Computed values

crystal & system & functional & distance from the Pt atom to its nearest neighbour, N (charge -2) [Å] & displacement of the Pt atom from the lattice site (charge -2) [Å] & distance from the Pt atom to its nearest neighbour, N (charge -3) [Å] & displacement of the Pt atom from the lattice site (charge -3) [Å] & distance from the Pt atom to its nearest neighbour, N (charge -4) [Å] & displacement of the Pt atom from the lattice site (charge -4) [Å] \\
\hline
β-Si$_{3}$N$_{4}$ & substitutional Pt impurity at the Si site (PtSi) & HSE06 & 1.98 & 0.39 & 2.00 & 0.53 & 2.03 & 0.78 \\